At the r2SCAN+rVV10 level, orthorhombic CoGe2(111) grown on cubic PtIn2(111) shows a W_sep of 1.63 J m⁻², a minimum interfacial distance of 2.41 Å and a contact potential difference Φ(CoGe2) − Φ(PtIn2) of 0.72 eV. At the DFT (r2SCAN) level, the Mg impurity in Ti at T = 900 K shows a grain boundary segregation free energy of -0.180 eV, a minimum segregation energy of -0.107 eV and a misfit volume ΔV of 2.692 Å³. According to DFT (r2SCAN), a-SiO2/largely crystalline HfO2 with a mixed AcO_x–GaO_x layer (75% Ac, 25% Ga) (remark: a learned potential made the glass) has a Vth change of -0.491 V, an added thickness of 3.021 Å and a formation energy E_f per cation (crystalline oxide reference) of -0.549 eV. According to r2SCAN+rVV10, orthorhombic AlGaN2(100) grown on cubic Cu(110) (remark: this method missed its lab check) has a bulk static εzz of the film material (z along the film normal) of 8.63 and a bulk ε∞,zz of the film material (z along the film normal) of 4.74. According to r2SCAN with HSE06 band edges, largely disordered Zn3Hf on amorphous HfO2, interfacial oxygen 2 nm⁻² (remark: a learned potential made the glass; doubtful) has a φBp of 4.197 eV. At the r2SCAN+rVV10 with HSE06 band edges level, cubic AlSb(110) with a cubic NdHg(110) overlayer (remark: this method failed a lab check: a barrier's change between two metals on one substrate; 4f levels left out) shows a φBn of 0.73 eV and a φBp of 0.82 eV. At the r2SCAN+rVV10 level, cubic InTe(100) grown on orthorhombic BaMgF4(010) (remark: this method failed a lab check: work of separation) shows a W_sep of 0.28 J m⁻². According to r2SCAN+rVV10 with dielectric-dependent hybrid r2SCAN band edges, a cubic AlP(110)/tetragonal InGaP2(100) [zincblende (110)] junction, lattice match 3 (remark: this method missed its lab check) has an Ev(AlP) - Ev(InGaP2) of -0.92 eV and an Ec(AlP) - Ec(InGaP2) of -0.27 eV. At the r2SCAN+rVV10 level, hexagonal Pt2B(0001) grown on trigonal TiTe2(0001) shows a W_sep of 1.22 J m⁻², a minimum interfacial distance of 2.68 Å and a contact potential difference Φ(Pt2B) − Φ(TiTe2) of 0.39 eV. At the r2SCAN+rVV10 with HSE06 band edges level, cubic K2Te(110) with a cubic NiAl(110) overlayer (remark: this method failed a lab check: a barrier's change between two metals on one substrate) shows a φBn of 0.77 eV and a φBp of 2.02 eV. At the r2SCAN+rVV10 with HSE06 band edges level, a cubic Cu3NbS4(110)/cubic BN(110) junction shows an Ev(Cu3NbS4) - Ev(BN) of 1.61 eV and an Ec(Cu3NbS4) - Ec(BN) of -1.60 eV. According to DFT (r2SCAN), a ScGa2 contact on N-terminated diamond(001) has a γ_int of 2.19 J m⁻². At the r2SCAN+rVV10 level, the GeSe/GeH vdW heterojunction shows a binding energy Eb of 11.51 meV/Å², a d_int of 2.515 Å and an interface dipole barrier of 0.045 eV. According to r2SCAN+rVV10 with HSE06 band edges, a cubic KBr(100)/orthorhombic BaSiO3(001) junction has an Ev(KBr) - Ev(BaSiO3) of 0.20 eV and an Ec(KBr) - Ec(BaSiO3) of -0.74 eV. According to r2SCAN+rVV10 with HSE06 band edges, the GaS/Sb2Te3 vdW heterojunction (remark: this method failed a lab check: barrier for holes) has an Ev(Sb2Te3) - Ev(GaS) of 1.620 eV. According to DFT (r2SCAN), a Ti contact on BeTe(110) has a γ_int of 0.12 J m⁻².